Computed values

According to r²SCAN, Ge<sub>2</sub>OF<sub>2</sub> in P4<sub>2</sub>/nmc (remark: doubtful: it relaxed to a cell whose proportions differ from the given one's by over 8%) has a computed VBM–CBM gap of 3.04 eV. At the HSE06 level, Pb<sub>2</sub>SnZn<sub>6</sub>Sc<sub>6</sub> in C2/m shows a computed VBM–CBM gap of 0.00 eV. At the PBEsol level, Al<sub>3</sub>InP<sub>2</sub>As<sub>2</sub> in R3m shows a computed VBM–CBM gap of 1.21 eV. At the LDA+SOC level, Au<sub>2</sub>Se in Pn-3m shows a computed VBM–CBM gap of 1.38 eV. At the HSE06 level, CF-type Al<sub>2</sub>CaO<sub>4</sub> (-1.5% biaxial strain parallel to (001)) shows a computed VBM–CBM gap of 6.66 eV. At the WC level, CsCl-type ScSb shows a computed VBM–CBM gap of 0.00 eV. At the PBEsol level, Ca<sub>4</sub>N<sub>2</sub>BrI in R-3m shows a computed VBM–CBM gap of 2.19 eV. According to LDA, Sn<sub>3</sub>Si<sub>3</sub>C<sub>4</sub>Ge<sub>2</sub> in Cm (-1.6% biaxial strain parallel to (001)) has a computed VBM–CBM gap of 0.00 eV. According to mTASK, Hf<sub>3</sub>SiC in Cmcm (-1.6% biaxial strain parallel to (001)) has a computed VBM–CBM gap of 0.00 eV. At the rVV10 level, C<sub>7</sub>H<sub>5</sub>IO<sub>2</sub> in P2<sub>1</sub> (at 1.5 GPa) shows a computed VBM–CBM gap of 1.93 eV. At the TASK level, C<sub>3</sub>HClTe<sub>3</sub> in P2<sub>1</sub>/c (at 2 GPa) shows a computed VBM–CBM gap of 1.02 eV. According to vdW-DF3-opt1, MnP-type MoAs in Pnma (-0.75% strain applied along the [010] axis) has a computed VBM–CBM gap of 0.00 eV. At the PBEsol+SOC level, GdO<sub>2</sub> in Fm-3m shows a computed VBM–CBM gap of 0.00 eV. At the PBEsol level, Hf3TiRh4As4 in Pm (on the lattice of Hf3TiRh4Si4) shows a computed VBM–CBM gap of 0.00 eV. At the MS2 level, TiMgO<sub>3</sub> in P4mm shows a computed VBM–CBM gap of 3.30 eV. As measured, TiMgO3 (R-3) has a band gap of 3.7 eV (298 K). At the OFR2 level, GaPdRhMn in F-43m shows a computed VBM–CBM gap of 0.00 eV. According to DSH, SnMnAgTlI<sub>6</sub> in R3 has a computed VBM–CBM gap of 2.83 eV. According to HSE06+D3, C<sub>4</sub>H<sub>12</sub>F<sub>4</sub>O<sub>2</sub>Se<sub>2</sub>Sn<sub>2</sub> in P-1 (+1.2% strain applied along the [100] axis) has a computed VBM–CBM gap of 4.73 eV. At the HSE12 level, PdRhLa<sub>2</sub>B<sub>2</sub>N<sub>2</sub> in P-4m2 shows a computed VBM–CBM gap of 0.00 eV. At the r²SCAN level, L10 AuCu in P4/mmm (+1.6% uniaxial strain along [110]) shows a computed VBM–CBM gap of 0.00 eV. At the GW (G0W0@PBEsol) level, AuCl<sub>3</sub> in P2<sub>1</sub>/c shows a computed VBM–CBM gap of 2.81 eV. At the r²SCAN level, Ag2CuInS4 in Aem2 shows a computed VBM–CBM gap of 0.00 eV. According to r2SCAN+rVV10, CuRuW in I4mm (under biaxial strain of +2% in the (110) plane, other dimensions fixed) has a computed VBM–CBM gap of 0.00 eV. At the HSEsol level, PbHf<sub>5</sub> in Cmmm (with the lattice vectors of Nb<sub>5</sub>Pb) shows a computed VBM–CBM gap of 0.00 eV. According to HISS, C<sub>8</sub>H<sub>8</sub>N<sub>2</sub>O<sub>2</sub> in C2/c (at 1.5 GPa) has a computed VBM–CBM gap of 3.76 eV. At the r²SCAN level, Al<sub>2</sub>Zr<sub>5</sub>Si<sub>3</sub> in R-3m shows a computed VBM–CBM gap of 0.00 eV. At the PBEsol+D3 level, Bi<sub>2</sub>S<sub>2</sub>ICl in P3m1 (with the lattice vectors of Bi<sub>2</sub>Se<sub>2</sub>ICl) shows a computed VBM–CBM gap of 0.78 eV. According to r2SCAN+rVV10, GaAl<sub>4</sub>N<sub>4</sub>As in I-4m2 (-1.5% strain applied along the [001] axis) has a computed VBM–CBM gap of 0.00 eV. At the HSE06+D3(BJ) level, RuO<sub>4</sub> in C2/c (-1.5% strain applied along the [100] axis) shows a computed VBM–CBM gap of 3.47 eV. At the HSE06 level, Hf3Ru in Pm-3n (on the lattice of Nb3Ru) shows a computed VBM–CBM gap of 0.00 eV. At the PBEsol level, Ni<sub>2</sub>Ir<sub>4</sub>W<sub>5</sub>Mo in Cm (-2.4% biaxial strain parallel to (001)) shows a computed VBM–CBM gap of 0.00 eV. According to MS1, In<sub>5</sub>RhHf in P4/mmm has a computed VBM–CBM gap of 0.00 eV.